{"formula": "HfPtSe₃Te", "sg": "Cm", "xc": "LDA", "density of states within about 0.4 eV of the Fermi energy [states/eV per atom]": 0.238}
{"formula": "GdPdCd", "sg": "P-62m", "xc": "HSE06", "density of states within about 0.4 eV of the Fermi energy [states/eV per atom]": 0.538, "DOS spin polarization near E_F [%]": 13.58, "maximum local spin moment [μB]": 7.252}
{"formula": "Al₂₇Cu₂Ni₁₆", "sg": "R3m", "case": "widely separated impurity pair", "xc": "HISS", "density of states within about 0.4 eV of the Fermi energy [states/eV per atom]": 0.190}
{"formula": "SrIrIn₆", "sg": "Pmma", "xc": "r2SCAN", "density of states within about 0.4 eV of the Fermi energy [states/eV per atom]": 0.291}
{"formula": "Mg4Ni5Sn6", "sg": "Cm", "xc": "PBEsol", "density of states within about 0.4 eV of the Fermi energy [states/eV per atom]": 0.467}
{"formula": "YNiZn₁₁", "sg": "P1̄", "case": "neutral antisite Ni on the Zn sublattice (NiZn) (next to 1 Ni, 2 Y and 9 Zn), 26-site supercell", "xc": "r2SCAN", "density of states within about 0.4 eV of the Fermi energy [states/eV per atom]": 0.386}
{"formula": "Mg₂Sc₃Ag", "sg": "P4/mmm", "case": "Li replacing Ag (LiAg), 25% Li-doped", "xc": "r2SCAN+rVV10", "density of states within about 0.4 eV of the Fermi energy [states/eV per atom]": 0.953}
{"formula": "W₂TiSiC₄", "sg": "P3m1", "case": "B replacing C (BC) (next to 4 W), on 1 of 16 sublattice sites", "xc": "r2SCAN+rVV10", "remark": "doubtful: the average over energy may be far from the value at the Fermi level itself, and can even change the other way", "density of states within about 0.4 eV of the Fermi energy [states/eV per atom]": 0.380}